Simulation summary

| Formula | Space group | System | Functional | Magnetic moment per atom [μB per atom] |
|---|---|---|---|---|
| RuPrGe | P4/nmm | - | DFT (PBEsol) | 0.75 |
| Ga2RuFeIn2 | Amm2 | - | r2SCAN meta-GGA | 0.31 |
| CeIrGe3 | I4mm | - | HSE06 hybrid DFT | 0.20 |
| RuSrTeO6 | P312 | - | r2SCAN+rVV10 | 0.22 |
| CrRbSe2 | R3m | - | r2SCAN+SOC | 0.75 |
| nickel(10-11) surface | R-3m | slab thickness = 10.5 Å | DFT (PBEsol) | 0.67 |
| CoCrLiIO6 | R3 | - | r2SCAN meta-GGA | 0.50 |
| Fe6GeGa | P-6m2 | - | r2SCAN meta-GGA | 1.79 |
| Co3Cu3Ni2 | P2/m | - | DFT (PBEsol) | 0.74 |
| LaCoBC | P4/nmm | (100) surface, 9.3 Å film | vdW-DF-cx | 0.08 |
| CmCl3 | P6_3/m | - | PBEsol+SOC | 1.66 |
| CoAg3Cu2 | P3m1 | - | HSE06 hybrid DFT | 0.32 |